Calculated properties

4H-SiC, B incorporated on the Si sublattice neighboring B incorporated on the Si sublattice, 4H polytype, charge 0, C1 symmetry, local vibrational mode: the highest of 4, mainly a stretch of C-B by r2SCAN meta-GGA (remark: may lie within the host's longitudinal optical band) -> share of the mode's kinetic energy (on the defect's B with the shorter distance to its nearest C) 0.42, share of the mode's kinetic energy (on a C 1.60 Å from the defect's B) 0.38, share of the mode's kinetic energy (on a C 1.72 Å from the defect's B) 0.03, share of the mode's kinetic energy (on a C 1.71 Å from the defect's B) 0.03, angle of the motion from the c axis (for the defect's B with the shorter distance to its nearest C) 60 degrees
wurtzite GaN, Mg incorporated on the Ga sublattice neighboring Si incorporated on the Ga sublattice, charge 0, C1 symmetry, local vibrational mode: the 9th highest of 9, in a phonon gap by r2SCAN meta-GGA -> share of the mode's kinetic energy (on the defect's Si) 0.42, share of the mode's kinetic energy (on an N 1.79 Å from the defect's Si, the higher in share of 2 such) 0.13, share of the mode's kinetic energy (on an N 1.79 Å from the defect's Si, the lower in share of 2 such) 0.06, share of the mode's kinetic energy (on an N 1.78 Å from the defect's Si) 0.06, share of the mode's kinetic energy (on an N 1.74 Å from the defect's Si) 0.03, angle of the motion from the c axis (for the defect's Si) 10 degrees
cubic InP (F-43m), Be incorporated on the In sublattice neighboring antisite P on the In sublattice, charge 0, Cs symmetry, local vibrational mode: the 7th highest of 13 found about its light atoms, mostly of atoms other than the defect's Be and P, in a phonon gap by r2SCAN meta-GGA (remark: further local modes may be missing) -> share of the mode's kinetic energy (on a P 2.31 Å from the defect's P) 0.37, share of the mode's kinetic energy (on a P 2.28 Å from the defect's P, the higher in share of 2 such) 0.17, share of the mode's kinetic energy (on a P 2.28 Å from the defect's P, the lower in share of 2 such) 0.14, share of the mode's kinetic energy (on a P 2.27 Å from the defect's Be) 0.10, share of the mode's kinetic energy (on a P 2.71 Å from the defect's P) 0.03
hexagonal La$_2$O$_3$, F incorporated on the O sublattice neighboring Si incorporated on the La sublattice, charge 0, at a 4-fold site of O, C1 but nearly Cs symmetry, local vibrational mode: the highest of 2 by r2SCAN meta-GGA -> share of the mode's kinetic energy (on an O 1.73 Å from the defect's Si, the higher in share of 2 such) 0.32, share of the mode's kinetic energy (on an O 1.73 Å from the defect's Si, the lower in share of 2 such) 0.29, share of the mode's kinetic energy (on the defect's Si) 0.28, share of the mode's kinetic energy (on an O 1.80 Å from the defect's Si) 0.04, angle of the motion from the c axis (for the defect's Si) 26 degrees
zinc-blende GaAs (F-43m), Ga on As's site next to O on As's site, charge -1, Cs symmetry, local vibrational mode: the 2nd highest of 2 found about its light atoms by r2SCAN meta-GGA -> share of the mode's kinetic energy (on the defect's O) 0.92, share of the mode's kinetic energy (on a Ga 2.03 Å from the defect's O, the higher in share of 2 such) 0.02, share of the mode's kinetic energy (on a Ga 2.03 Å from the defect's O, the lower in share of 2 such) 0.02, angle of the motion from a ⟨110⟩ direction (for the defect's O) 0 degrees
zinc-blende GaP, Si incorporated on the Ga sublattice neighboring H at an interstitial site, charge 0, C3v symmetry, local vibrational mode: the 3rd highest of 4, 2-fold degenerate by r2SCAN meta-GGA -> share of the mode's kinetic energy (on the defect's Si) 0.56, share of the mode's kinetic energy (on a P 2.29 Å from the defect's Si, the highest in share of 3 such) 0.14, share of the mode's kinetic energy (on a P 2.29 Å from the defect's Si, the 2nd highest in share of 3 such) 0.13, share of the mode's kinetic energy (on a P 2.29 Å from the defect's Si, the 3rd highest in share of 3 such) 0.13
wurtzite ZnO (P6$_3$mc), Ag incorporated on the Zn sublattice neighboring Al incorporated on the Zn sublattice, charge 0, C1 symmetry, local vibrational mode: the highest of 8, mainly a stretch of O-Al by r2SCAN meta-GGA -> share of the mode's kinetic energy (on an O 1.75 Å from the defect's Al) 0.60, share of the mode's kinetic energy (on the defect's Al) 0.36, angle of the motion from the c axis (for the defect's Al) 67 degrees